| Compound | Space group | Method | Result |
|---|---|---|---|
| Tl2MoCl2F4 | C2/m | r2SCAN+U | b-axis electron effective mass 7.0 m₀ |
| Zr11Co4Ga9 | Cmmm, no. 65 | r2SCAN | ħω_p 2.40 eV; rms electron group velocity at E_F 3.08 ×10⁵ m/s; bulk resistivity × electron mean free path 28.4 ×10⁻¹⁶ Ω m²; lowest Drude plasma frequency 1.23 eV; largest principal plasma frequency 3.53 eV; product of bulk resistivity and mean free path (ρ_0λ) along the optimal axis 13.9 ×10⁻¹⁶ Ω m² |